{"formula": "SiGe", "sg": "R-3m, no. 166", "xc": "PET-OMAD-S (machine-learned potential)", "cell volume per atom [Å³/atom]": 21.3}
{"formula": "TiNbMo2", "sg": "C2/m", "case": "+3% shear strain between [001] and [010]", "xc": "LDA", "density of states N(E) averaged over approximately EF ± 0.2 eV [states/eV per atom]": 1.055, "mean Fermi speed [10⁵ m/s]": 4.791, "total energy per atom referenced to zero strain [meV per atom]": 3.555, "tangential stress [GPa]": 2.440}
{"formula": "spinel CoFe2O4", "xc": "PBE+U", "unit-cell edge length a [Å]": 8.516, "experimental value": "a = 8.394 Å (spinel, ceramic, XRD)"}
{"formula": "Nb2WVO8", "sg": "C2/m, no. 12", "case": "ε_biax = +1.6% in the (100) plane", "xc": "HSE06", "remark": "not the ground state", "calculated energy band gap [eV]": 0.00}
{"formula": "Sn2BiTaO6", "sg": "Pmm2, no. 25", "xc": "r²SCAN", "calculated energy band gap [eV]": 1.93}
{"formula": "VTeSe", "case": "sheet, at the lattice parameters of NbTeSe", "xc": "LDA", "density of states N(E) averaged over approximately EF ± 0.2 eV [states/eV per atom]": 0.622, "spin polarization near the Fermi level [%]": -32.64, "maximum site-projected spin moment [μ_B]": 0.656}
{"formula": "InGaSeTe", "sg": "R3m", "xc": "PBE+D4", "B0 [GPa]": 30}
{"formula": "FeCo3S8", "sg": "R-3, no. 148", "xc": "PBE", "net spin moment [μ_B/atom]": 0.21}
{"formula": "IrCo2", "sg": "P3m1, no. 156", "xc": "PBE", "density of states N(E) averaged over approximately EF ± 0.4 eV [states/eV per atom]": 1.159, "maximum site-projected spin moment [μ_B]": 1.718}
{"formula": "Sc4InB2N7", "sg": "Cm, no. 8", "xc": "PET-OMat-S (machine-learned potential)", "cell volume per atom [Å³/atom]": 11.8}
{"formula": "ScTi6W", "sg": "P-6m2", "xc": "PBEsol", "calculated energy band gap [eV]": 0.00}
{"formula": "lithium niobate-type ZnGeO3", "xc": "TPSS", "direction-averaged hole mass mh (harmonic mean) [m_e]": 2.593}